Simulation summary

## monoclinic TlCrO2F2 in P21/m, monoclinic
PBE+U results
magnetization M: 0.00 μ_B/atom